DFT results

- nickel scandium tantalum oxide Ni₂ScTaO₆ in R3: r2SCAN+U square root of the c-axis mean-square displacement (MSD) of O at 298 K 0.075 Å, root-mean-square displacement of oxygen perpendicular to the c axis at 298 K 0.071 Å
- Cl1 Hg2 P3 in C2/c: r2SCAN r.m.s. amplitude of vibration of chlorine parallel to the a axis at 298 K 0.122 Å, Cl rms displacement from equilibrium along b, ⟨u_b²⟩^(1/2), at 298 K 0.117 Å, square root of the c-axis mean-square displacement (MSD) of Cl at 298 K 0.189 Å
- chromium titanium oxide CrTi₆O₁₂ in P1̄: r2SCAN+U r.m.s. amplitude of vibration of oxygen parallel to the a axis at 298 K 0.076 Å, O rms displacement from equilibrium along b, ⟨u_b²⟩^(1/2), at 298 K 0.076 Å, square root of the c-axis mean-square displacement (MSD) of O at 298 K 0.074 Å
- Ca2 O8 Se3 in P1̄: r2SCAN r.m.s. amplitude of vibration of oxygen parallel to the a axis at 298 K 0.121 Å, O rms displacement from equilibrium along b, ⟨u_b²⟩^(1/2), at 298 K 0.120 Å, square root of the c-axis mean-square displacement (MSD) of O at 298 K 0.123 Å
- Cd1 In1 P1 S1 in R3m: r2SCAN+rVV10 square root of the c-axis mean-square displacement (MSD) of Cd at 298 K 0.118 Å, root-mean-square displacement of cadmium perpendicular to the c axis at 298 K 0.133 Å, square root of the c-axis mean-square displacement (MSD) of In at 298 K 0.111 Å, root-mean-square displacement of indium perpendicular to the c axis at 298 K 0.108 Å, square root of the c-axis mean-square displacement (MSD) of P at 298 K 0.107 Å, root-mean-square displacement of phosphorus perpendicular to the c axis at 298 K 0.102 Å
- Ba4 Bi1 O1 Sb1 in I4mm: r2SCAN+rVV10 square root of the c-axis mean-square displacement (MSD) of O at 298 K 0.142 Å, root-mean-square displacement of oxygen perpendicular to the c axis at 298 K 0.103 Å
- Ba3 Bi2 S4 Te2 in R3̄m: r2SCAN+rVV10 square root of the c-axis mean-square displacement (MSD) of S at 298 K 0.110 Å, root-mean-square displacement of sulfur perpendicular to the c axis at 298 K 0.113 Å
- monoclinic erbium oxyhydroxide: r2SCAN r.m.s. amplitude of vibration of hydrogen parallel to the a axis at 298 K 0.105 Å, H rms displacement from equilibrium along b, ⟨u_b²⟩^(1/2), at 298 K 0.303 Å, square root of the c-axis mean-square displacement (MSD) of H at 298 K 0.208 Å
- B2 In1 O6 Sc1 in R3̄: r2SCAN square root of the c-axis mean-square displacement (MSD) of O at 298 K 0.087 Å, root-mean-square displacement of oxygen perpendicular to the c axis at 298 K 0.070 Å
- inverse spinel copper(II) gallate in Imma: r2SCAN r.m.s. amplitude of vibration of oxygen parallel to the a axis at 298 K 0.069 Å, O rms displacement from equilibrium along b, ⟨u_b²⟩^(1/2), at 298 K 0.067 Å, square root of the c-axis mean-square displacement (MSD) of O at 298 K 0.074 Å
- tetragonal spinel lithium zinc niobate: r2SCAN square root of the c-axis mean-square displacement (MSD) of Li at 298 K 0.128 Å, root-mean-square displacement of lithium perpendicular to the c axis at 298 K 0.124 Å, square root of the c-axis mean-square displacement (MSD) of Zn at 298 K 0.083 Å, root-mean-square displacement of zinc perpendicular to the c axis at 298 K 0.081 Å, square root of the c-axis mean-square displacement (MSD) of Nb at 298 K 0.070 Å, root-mean-square displacement of niobium perpendicular to the c axis at 298 K 0.070 Å
- strontium hafnium zirconium oxide Sr₄HfZr₃O₁₂ in P1̄: r2SCAN r.m.s. amplitude of vibration of zirconium parallel to the a axis at 298 K 0.057 Å, Zr rms displacement from equilibrium along b, ⟨u_b²⟩^(1/2), at 298 K 0.057 Å, square root of the c-axis mean-square displacement (MSD) of Zr at 298 K 0.058 Å, r.m.s. amplitude of vibration of oxygen parallel to the a axis at 298 K 0.086 Å, O rms displacement from equilibrium along b, ⟨u_b²⟩^(1/2), at 298 K 0.091 Å, square root of the c-axis mean-square displacement (MSD) of O at 298 K 0.090 Å
- LuBi2O4Br in P4/mmm: r2SCAN square root of the c-axis mean-square displacement (MSD) of Br at 298 K 0.129 Å, root-mean-square displacement of bromine perpendicular to the c axis at 298 K 0.114 Å
- Ag2 Ge1 S3 in Cmc2₁: r2SCAN r.m.s. amplitude of vibration of sulfur parallel to the a axis at 298 K 0.146 Å, S rms displacement from equilibrium along b, ⟨u_b²⟩^(1/2), at 298 K 0.139 Å, square root of the c-axis mean-square displacement (MSD) of S at 298 K 0.144 Å
- barium magnesium phosphide Ba₂Mg₂P₃ in C2/m: r2SCAN+rVV10 r.m.s. amplitude of vibration of barium parallel to the a axis at 298 K 0.096 Å, Ba rms displacement from equilibrium along b, ⟨u_b²⟩^(1/2), at 298 K 0.099 Å, square root of the c-axis mean-square displacement (MSD) of Ba at 298 K 0.091 Å, r.m.s. amplitude of vibration of magnesium parallel to the a axis at 298 K 0.097 Å, Mg rms displacement from equilibrium along b, ⟨u_b²⟩^(1/2), at 298 K 0.095 Å, square root of the c-axis mean-square displacement (MSD) of Mg at 298 K 0.104 Å
- bismuth scandium indium oxide Bi₂ScInO₆ in R3: r2SCAN square root of the c-axis mean-square displacement (MSD) of O at 298 K 0.096 Å, root-mean-square displacement of oxygen perpendicular to the c axis at 298 K 0.094 Å